| Formula | Space group | Case | Theory | Remark | Result |
|---|---|---|---|---|---|
| ZrCp(NMe2)3 adsorbed on amorphous Al2O3 with 7.2 F per nm² | - | coverage 0.45 per nm², intact | rev-vdW-DF2//r²SCAN+rVV10 | not checked against measurements; one small patch, and a learned potential made the glass; the surface is metastable, as it has a lower form; a bond of the surface opens | adsorbate binding energy E$_{b}$ (more negative = stronger binding) -2.17 eV |
| zinc-blende ZnS | F-43m | Bi on S's site | HSE06 | - | d$_{min}$(Bi–Zn), q = +2 2.84 Å; magnitude of the Bi displacement from its lattice site for defect charge +2 0.02 Å; d$_{min}$(Bi–Zn), q = +1 2.60 Å; magnitude of the Bi displacement from its lattice site for defect charge +1 0.07 Å; d$_{min}$(Bi–Zn), q = 0 2.54 Å; magnitude of the Bi displacement from its lattice site for defect charge 0 0.05 Å |
| bare Cu(111) | - | band of the C-C stretch of CH bonded to two C and Ru (the lower in wavenumber of 2 such; one mode per cell) at the reacting site after the step RuCp2 → Ru(C5H5)* + C5H5*, 0.9 nm² cell | PBEsol | the product may have lower forms | mean bond length ⟨r⟩ of the stretching bonds 1.435 Å |
| amorphous ternary oxide containing gallium and zinc in a mole ratio of 2 to 1 | - | O atom (of a hydroxyl; neighbours Ga at 1.93 Å (which has 4 O), Ga at 2.15 Å (6 O); H at 0.966 Å; 0.97 Å from the defect) at interstitial H (charge -1; as a hydroxyl; nearest metals Ga at 2.5 Å, Ga at 2.7 Å, Ga at 3.1 Å, Ga at 3.3 Å and Ga at 3.3 Å) | LAK on r²SCAN geometries | such values missed their lab check; a learned potential made the glass; metals trap two of the electrons; includes a lasting rearrangement of the glass; the sign means little, as η is near 1 | ¹⁷O QCC (C_Q) -6.86 MHz; quadrupolar asymmetry 0.84 |